First-principles data

Task: estimate the r2SCAN on HSE06 geometries result for Rh on Hf's site in monoclinic HfO2 (space group P21/c) (charge -2, spin 1/2, about C1 symmetry, nucleus: O with 2 Hf at 2.00 to 2.09 Å and 1 Rh at 2.12 Å, 2.12 Å from the atom with the most spin) (remark: in a test radical the isotropic part was over 25% off the all-electron value).
Answer: ¹⁷O Fermi contact term -20.4 MHz and ¹⁷O anisotropic HFCC A_aniso (A∥ = A_iso + 2A_aniso) -2.00 MHz

Task: estimate the r2SCAN-D4//ωB97X-D3(BJ) result for the oxidative addition reaction Ru(CH2CHCH2)2 + H2O → RuH(CH2CHCH2)2(OH) in the gas phase (remark: the same calculation in ωB97M-V missed its lab check on transition metals' reaction enthalpies).
Answer: enthalpy change of the reaction at 298 K -65.9 kJ/mol

Q: What does ωB97M-V/C-PCM//B3LYP-D4 give for the attack of H3PO4 on SiF3-OTi(OH)3 (a cluster representing titanium silicate) that breaks the Si–O bond in water (3 extra explicit H2O, [etchant] = 1 M, associative pathway) (remark: this method missed its lab check; the vibrations don't confirm a saddle; includes the metal's uptake of water; the metal may hold too few waters; forms with a further bridge, which can be much lower, were left out)?
A: The free energy at 25 °C of the third activated complex (cleavage of the Si-O bond) with the separated reactants taken as zero is 31.6 kJ/mol.

Q: What does r2SCAN+rVV10 on rescaled rev-vdW-DF2 geometries give for inward diffusive transport of F at the mixed Ni–Si termination of NiSi(010) (b<a<c axes, the most weakly bound of 3 adsorbed F atoms per cell (5.2 atoms/nm²), the others staying on the surface, from the minimum-energy site in the 0–2.15 Å depth range to the minimum-energy site in the 2.15–4.3 Å depth range) (remark: not checked against measurements; a host atom moved far off its site; metastable, as a structure with a displaced host atom lies lower; a whole plane shifted sideways, so it may depend on the slab's size)?
A: The overall activation energy (no ZPE) is 1.29 eV.